Computed values

anatase HfO2 in I41/amd, (001) surface, 10.5 Å film
functional: MACE-MPA-0 (machine-learned potential)
surface energy per unit area: 1.24 J/m^2

Pt$_{8}$GeSi$_{7}$ in Pm
functional: PBEsol
V/N: 15.1 Å^3/atom

W2MoSi6 in C2/m, (100) surface, 5.9 Å film
functional: LDA
work function Φ: 4.97 eV

ZrTiSi$_{2}$(100) in Pmn2$_{1}$, film thickness 7.4 Å
functional: PET-MAD-S 1.6 (machine-learned potential)
surface energy per unit area: 1.98 J/m^2